Calculated properties

Compound & Space group & System & Functional & Remark & Result & experimental value \\
\hline
NaCuAgPS4 & I-4, No. 82 & - & BEEF-vdW & - & conduction-band effective mass 0.26 m0 & - \\
TiCu2 & P6/mmm, No. 191 & - & EAM (force field) & - & compression modulus 103 GPa & - \\
NbNiSi & Pnma, No. 62 & - & TM & - & calculated band-gap energy 0.00 eV & - \\
InGa3ScAlN6 & R3, No. 146 & neutral N vacancy defect (Vac_{N}) (next to 3 Ga and 1 In), 24 atoms per supercell, pure elements as reference & PET-MAD-S 1.6 (machine-learned potential) & - & defect formation enthalpy ΔHf 2.17 eV & - \\
PtAg3 & C2/m & (010) surface, 5.7 Å film & PBEsol & - & γ_surf 1.43 J/m2 & - \\
ZrTa2NbN4 (11-20) surface & P-6m2, No. 187 & 4.5 Å thin film & HISS & - & near-Fermi-level density of states (DOS, window half-width ≈ 0.2 eV) 0.451 states/eV per atom & - \\
Y4RuIr2 & R-3m, No. 166 & - & OFR2 & - & near-Fermi-level density of states (DOS, window half-width ≈ 0.4 eV) 0.548 states/eV per atom & - \\
monoclinic GeO2 (001) surface & - & 9.6 Å thin film & LDA & - & VBM depth below vacuum 7.93 eV & - \\
2H-SnS2 & P-3m1, No. 164 & Ir incorporated on the Sn sublattice (Ir_{Sn}), 1 in every 9 substituted & LDA & - & calculated width of the largest electronic gap close to EF 1.251 eV; calculated energy gap between occupied and unoccupied states 0.000 eV & undoped SnS2 (P-3m1): band gap = 2.2 eV (298 K, direct) \\
Mn4CuAl5 & P4/mmm, No. 123 & neutral Mn vacancy defect (Vac_{Mn}) (site 2 of 2), 40 atoms per supercell, pure elements as reference & r2SCAN & - & defect formation enthalpy ΔHf 1.29 eV & - \\
L12 Au3Cu & - & Mn incorporated on the Cu sublattice (Mn_{Cu}), 12.5% Mn substitution & r2SCAN & - & near-Fermi-level density of states (DOS, window half-width ≈ 0.4 eV) 0.300 states/eV per atom; spin polarization ratio near the Fermi energy -4.58 %; M_tot per cell 4.808 μ_B; largest local magnetic moment (spin contribution) 4.460 μ_B & - \\
Ba4La3YTe8 & R-3m, No. 166 & Sr incorporated on the Ba sublattice (Sr_{Ba}) (site 1 of 2), 1 in every 8 substituted & HSE06 & - & near-Fermi-level density of states (DOS, window half-width ≈ 0.4 eV) 0.412 states/eV per atom & - \\
ScBiS3 & P21/m, No. 11 & - & PET-OMat-S (machine-learned potential) & - & lowest zone-center optical phonon frequency (negative if imaginary) 40.79 1/cm & - \\
spinel ZnGa2O4 & Fd-3m & Zr substituting for Ga, 1 in 8 & rev-vdW-DF2 & doubtful: it includes the strain energy of another functional's geometry & substitution energy E_sub -2.22 eV & - \\
delafossite PtCoO2 & - & Re incorporated on the Co sublattice (Re_{Co}), 1 in every 7 substituted & LDA & - & largest local magnetic moment (spin contribution) 1.446 μ_B & - \\
Co2Pd2Ni5 & - & (100) film, about 10 Å thick (on the ordered crystal's own axes) & PBEsol & - & cell length a 3.551 Å; b 5.658 Å; average nearest-neighbor distance 2.416 Å; vertical distance between the top and bottom atoms 9.463 Å & - \\
CrPt2Ni & P4/mmm, No. 123 & W incorporated on the Cr sublattice (W_{Cr}), 12.5% W substitution & PBEsol & - & near-Fermi-level density of states (DOS, window half-width ≈ 0.4 eV) 1.088 states/eV per atom; spin polarization ratio near the Fermi energy 57.28 %; M_tot per cell 18.54 μ_B; largest local magnetic moment (spin contribution) 2.717 μ_B & - \\
NiIn2 (010) surface & Fddd, No. 70 & 9.4 Å thin film & HSE06 & - & near-Fermi-level density of states (DOS, window half-width ≈ 0.2 eV) 0.346 states/eV per atom & - \\
Ti5ZnSb2 (100) surface & I4/mcm, No. 140 & 10.4 Å thin film & HSE06 & - & calculated band-gap energy 0.00 eV & - \\
RhCu3Ga3 & P63/m, No. 176 & - & AM05 & - & near-Fermi-level density of states (DOS, window half-width ≈ 0.4 eV) 0.358 states/eV per atom & - \\
Pd5SnGe & P4/mmm, No. 123 & neutral Sn vacancy defect (Vac_{Sn}), 28 atoms per supercell & HSE06 & - & near-Fermi-level density of states (DOS, window half-width ≈ 0.4 eV) 0.246 states/eV per atom & - \\
LaAg3Zn2 & P63/mmc, No. 194 & - & PBEsol & - & compression modulus 80 GPa & - \\
Mg2AgInS4 (010) surface & Cm, No. 8 & 10.1 Å thin film & HSEsol & doubtful: it includes the strain energy of another functional's geometry & γ_surf 0.52 J/m2 & - \\
Na2Li2V4SeS7 & Cm, No. 8 & - & MACE-MPA-0 (machine-learned potential) & - & energy of mixing ΔE_mix (reference states: NaLiV2S4 and NaLiV2Se4, both in space group P-3m1) 5.625 meV per atom & - \\